| formula | space group | theory | remark | result |
|---|---|---|---|---|
| BaSr3Mg2Sb4 | Cm | GGA-PBEsol | - | hole eff. mass (directional harmonic avg.) 0.312 m₀; polycrystalline shear modulus in the Voigt-Reuss-Hill approximation 18.84 GPa; Hill-averaged Young's modulus 47.67 GPa; Poisson's ratio (Voigt–Reuss–Hill average) 0.265; isotropic aggregate VP 3.607 km s⁻¹ |
| AlIn3O4 | Amm2 | r²SCAN | doubtful | hole eff. mass (directional harmonic avg.) 0.657 m₀ |
| ScInAl2N4 | R3m | LDA | - | hole eff. mass (directional harmonic avg.) 0.703 m₀ |
| NaCd2InSe3S | Cm | r²SCAN | - | hole eff. mass (directional harmonic avg.) 0.419 m₀; frequency of the highest optical mode at Γ in the computed cell 300.1 cm^-1; E_mix (ref. NaCd2InS4 and NaCd2InSe4, both I-42m) 1.527 meV atom⁻¹ |
| Mo2TeSe3 | C2/m | BEEF-vdW | - | hole eff. mass (directional harmonic avg.) 1.540 m₀ |
| CuAgAl2Se2Te2 | P1 | r²SCAN | - | hole eff. mass (directional harmonic avg.) 0.380 m₀; frequency of the highest optical mode at Γ in the computed cell 350.8 cm^-1; E_mix (ref. CuAlSeTe and AgAlSeTe, both Cc) 8.963 meV atom⁻¹ |
| Ga4AlAs5 | I-4 | mTASK | - | hole eff. mass (directional harmonic avg.) 0.182 m₀ |
| Y2In2Se3S3 | Cm | BEEF-vdW | - | hole eff. mass (directional harmonic avg.) 0.635 m₀; E_mix (ref. YInSe3 and YInS3, both P3m1) 4.731 meV atom⁻¹ |
| CsNa2LaI6 | R3 | SCAN+rVV10 | doubtful | hole eff. mass (directional harmonic avg.) 1.609 m₀ |
| MgGeN2 (magnesium germanium nitride) | R-3m | r²SCAN | - | hole eff. mass (directional harmonic avg.) 0.684 m₀ |
| Cs2HgClBr3 | Immm | TASK | - | hole eff. mass (directional harmonic avg.) 0.758 m₀ |
| SbAs3N4O4 | P1 | r2SCAN+D4 | doubtful | hole eff. mass (directional harmonic avg.) 2.269 m₀ |
| Lu2VAsO8 | I-4m2 | r2SCAN+D3(BJ)-ATM | - | hole eff. mass (directional harmonic avg.) 5.837 m₀; frequency of the highest optical mode at Γ in the computed cell 924.2 cm^-1 |
| Na3SH | Pm-3m | WC | - | hole eff. mass (directional harmonic avg.) 1.371 m₀ |
| ZrGeO4 (zirconium germanate) | C2/m | r²SCAN | - | hole eff. mass (directional harmonic avg.) 2.462 m₀ |
| Li2TlCl3 | Immm | optB86b-vdW | - | hole eff. mass (directional harmonic avg.) 0.837 m₀ |